Simulation summary

NiAsS (P2₁3, cubic), neutral V_{S}, 24-atom cell by HISS -> density of states within about 0.4 eV of the Fermi level 0.377 states/eV per atom
lanthanum tin selenide (LaSnSe) (I4/mmm, tetragonal), neutral Seᵢ, 30-atom cell by HSE06 hybrid DFT -> density of states within about 0.4 eV of the Fermi level 0.190 states/eV per atom
LaOs2B2 (Fddd), Ga substituting for B, 1 in 12 by r2SCAN meta-GGA -> density of states within about 0.4 eV of the Fermi level 0.428 states/eV per atom
palladium telluride (Pd₂₀Te₇) (R-3, rhombohedral), Mn_{Pd} (site 3 of 4), 1 in 20 by r2SCAN meta-GGA -> density of states within about 0.4 eV of the Fermi level 0.434 states/eV per atom, spin polarisation near the Fermi level -2.60 %, net spin moment of the cell 4.567 μB, largest spin moment on one atom 4.368 μB
hafnium tantalum carbide (HfTaC₂) (R-3m, rhombohedral), Zr_{Hf}, 1 in 7 by r2SCAN meta-GGA -> density of states within about 0.4 eV of the Fermi level 0.258 states/eV per atom
calcium zirconium manganese silicide (CaZrMn₄Si₄) (P4/mmm, tetragonal) by r2SCAN meta-GGA -> density of states within about 0.4 eV of the Fermi level 0.466 states/eV per atom, largest spin moment on one atom 2.482 μB
Sn₃TeSe₃ (P2₁/m, monoclinic) by r2SCAN+rVV10+SOC -> density of states within about 0.4 eV of the Fermi level 0.351 states/eV per atom
intermetallic Ru₂NiCuAl₂ (P4mm, tetragonal), neutral Ni_{Cu}, 24-atom cell by r2SCAN+rVV10 -> density of states within about 0.4 eV of the Fermi level 0.875 states/eV per atom